formula & symmetry & case & observed & theory & remark & mean electron mass [m_e] \\
\hline
Na2HfCl4Br2 & C2/m & - & - & hybrid DFT (HSE06) & doubtful & 2.30 \\
BaZn2Si2O7 & Cmcm & +1.5% shear strain between [100] and [001] & - & DFT-PBEsol & - & 0.41 \\
tetragonal MgPb₄SSe₄ & I4/m, no. 87 & under 6 GPa pressure & - & DFT-PBEsol & - & 0.18 \\
monoclinic Bi₂Te₃ & C2, no. 5 & - & Bi2Te3 (tetradymite, R-3m): electron mass 0.58 m_e (density-of-states) & TASK & - & 0.15 \\
trigonal MoW₃S₇Te & P3m1, no. 156 & - & - & rVV10 & doubtful: the gap is so narrow that the bands may be inverted & 0.46 \\
tetragonal Ca₃HfGeO₇ & I4mm, no. 107 & - & - & vdW-DF-cx & - & 0.53 \\
monoclinic Cu₂CdSiS₂Se₂ & C2, no. 5 & - & - & PBEsol+D3(BJ) & - & 0.11 \\
orthorhombic CSe₂ & Pbcn, no. 60 & - & - & HSE06+D3 & doubtful & 1.25 \\
monoclinic C₆I₆ & P2₁/c, no. 14 & -0.75% (001) biaxial strain & - & r²SCAN+D3(BJ) & - & 0.64 \\
monoclinic C₃₈H₂₂ & P2₁/c, no. 14 & under 2 GPa pressure & - & DFT (r2SCAN) & doubtful & 2.68 \\
Cd5HgS5Se & Cm & - & - & DFT (LDA) & - & 0.06 \\
rhombohedral NaNCO & R3m, no. 160 & - & - & OFR2 & - & 0.62 \\